First-principles data

orthorhombic TaNiGe [Pnma], (100) surface plane, d_slab = 12.4 Å; HSE06; density of states within about 0.2 eV of the Fermi level 0.588 states/eV per atom
hexagonal HfZr2 [P6/mmm]; HSE12s+SOC; density of states within about 0.2 eV of the Fermi level 0.569 states/eV per atom; mean Fermi velocity 3.791 10⁵ m/s
Hf3MnIr2 [P4/mmm], (110) surface, 4.6 Å film; PBEsol (remark: doubtful); density of states within about 0.2 eV of the Fermi level 0.870 states/eV per atom; spin polarisation near the Fermi level -23.86 %
tetragonal Zr2WGe2 [P4/mbm], (100) surface plane, d_slab = 13.6 Å; WC; density of states within about 0.2 eV of the Fermi level 0.659 states/eV per atom
hexagonal MgCu3Ga2 [P63/mmc], (10-10) surface plane, d_slab = 3.6 Å; r2SCAN (remark: doubtful); density of states within about 0.2 eV of the Fermi level 0.361 states/eV per atom
orthorhombic Sc2Pt4AlSi [Amm2]; r2SCAN; density of states within about 0.2 eV of the Fermi level 0.299 states/eV per atom
trigonal MoRuIrO6 [P3m1]; HSE06; density of states within about 0.2 eV of the Fermi level 0.168 states/eV per atom; spin polarisation near the Fermi level 24.77 %; largest spin moment on one atom 1.410 μB
cubic ScZrZn2 [Fm-3m]; HSE06; density of states within about 0.2 eV of the Fermi level 0.597 states/eV per atom; mean Fermi velocity 3.569 10⁵ m/s
PdCuGa, film, in (100) orientation,, thickness ~8 Å, Li replacing the outermost Cu atoms; r2SCAN (remark: doubtful); density of states within about 0.2 eV of the Fermi level 0.469 states/eV per atom
tetragonal Ba4SnP [P4/mmm], (101) surface plane, d_slab = 4.6 Å; PBEsol; density of states within about 0.2 eV of the Fermi level 1.204 states/eV per atom
orthorhombic In2Sn5 [Immm], (100) surface plane, d_slab = 6.7 Å; r2SCAN (remark: doubtful); density of states within about 0.2 eV of the Fermi level 0.429 states/eV per atom
orthorhombic Co6Ni3Cu [Amm2]; PBEsol; density of states within about 0.2 eV of the Fermi level 0.999 states/eV per atom; spin polarisation near the Fermi level -67.41 %; shear modulus (Hill average) 104.0 GPa; Young's modulus (Hill average) 271.2 GPa; largest spin moment on one atom 1.694 μB; Poisson's ratio (Hill average) 0.304
tetragonal Ti4NO [I41md], (100) surface plane, d_slab = 10.4 Å; HSE06; density of states within about 0.2 eV of the Fermi level 0.507 states/eV per atom
monoclinic Hf6C3N2O [C2/m], (100) surface plane, d_slab = 6.8 Å; HSE06; density of states within about 0.2 eV of the Fermi level 0.155 states/eV per atom
Pd2Au6Al [C2/m]; PBEsol; density of states within about 0.2 eV of the Fermi level 0.311 states/eV per atom
monoclinic AgCuNiSn [P21/m], (010) surface plane, d_slab = 4.3 Å; r2SCAN; density of states within about 0.2 eV of the Fermi level 0.606 states/eV per atom
monoclinic Ta10Nb [C2/m], (001) surface plane, d_slab = 7.1 Å; r2SCAN; density of states within about 0.2 eV of the Fermi level 0.929 states/eV per atom
PtB (platinum monoboride), film, in (100) orientation,, film thickness ~8 Å; HSE12; density of states within about 0.2 eV of the Fermi level 0.384 states/eV per atom
tetragonal WPt2Ni [I4/mmm], (100) surface plane, d_slab = 5.7 Å; r2SCAN; density of states within about 0.2 eV of the Fermi level 1.101 states/eV per atom
WTi2O6, film, in (10-10) orientation,, around 13 Å in thickness, indices relative to the ordered structure's axes; r2SCAN; density of states within about 0.2 eV of the Fermi level 0.389 states/eV per atom; spin polarisation near the Fermi level 61.85 %; largest spin moment on one atom 0.850 μB
trigonal Co2BiO6 [P-31m], (11-20) surface plane, d_slab = 9.7 Å; LDA; density of states within about 0.2 eV of the Fermi level 0.673 states/eV per atom; spin polarisation near the Fermi level -32.98 %; largest spin moment on one atom 1.104 μB
trigonal LaScPt2Ge2 [P-3m1], (10-10) surface plane, d_slab = 15.1 Å; r2SCAN; density of states within about 0.2 eV of the Fermi level 0.462 states/eV per atom
tetragonal Ti2TaZn [P4/mmm], (110) surface plane, d_slab = 6.8 Å; AM05 (remark: doubtful: the cells may differ in a second way, such as a distortion that only some of them made, so their differences needn't come from the stated change); density of states within about 0.2 eV of the Fermi level 1.295 states/eV per atom
FeIrPt6 [I4/mmm], (100) surface, 9.6 Å film; PBEsol; density of states within about 0.2 eV of the Fermi level 1.125 states/eV per atom; spin polarisation near the Fermi level 11.47 %; largest spin moment on one atom 3.286 μB
cubic PtPdCu2 [Fm-3m], (110) surface plane, d_slab = 8.4 Å; PBEsol (remark: doubtful); density of states within about 0.2 eV of the Fermi level 1.488 states/eV per atom
tetragonal Hf2Ru [P4/mmm]; vdW-DF3-opt1; density of states within about 0.2 eV of the Fermi level 0.724 states/eV per atom
orthorhombic CoNi3Cu2 [Pmn21], (100) surface plane, d_slab = 3.7 Å; PBEsol; density of states within about 0.2 eV of the Fermi level 1.286 states/eV per atom; largest spin moment on one atom 1.958 μB
tetragonal Zr4CN [I41md], (110) surface plane, d_slab = 8.1 Å; PBEsol; density of states within about 0.2 eV of the Fermi level 0.928 states/eV per atom
orthorhombic Pd2Ni3GeSi3 [Amm2]; PBEsol; density of states within about 0.2 eV of the Fermi level 0.348 states/eV per atom; shear modulus (Hill average) 44.19 GPa; Young's modulus (Hill average) 122.4 GPa; Poisson's ratio (Hill average) 0.385; longitudinal speed of sound in a polycrystal 5.480 km/s; transverse speed of sound in a polycrystal 2.369 km/s
tetragonal CaPd2Au4 [I4/mmm]; r2SCAN+SOC; density of states within about 0.2 eV of the Fermi level 0.335 states/eV per atom
orthorhombic BaMgAuGa2 [Imm2], (100) surface plane, d_slab = 11.1 Å; MS2; density of states within about 0.2 eV of the Fermi level 0.674 states/eV per atom
CoPt3 [Pm-3m], (111) surface, 4.4 Å film; optB86b-vdW; density of states within about 0.2 eV of the Fermi level 1.514 states/eV per atom; spin polarisation near the Fermi level -44.79 %; largest spin moment on one atom 2.076 μB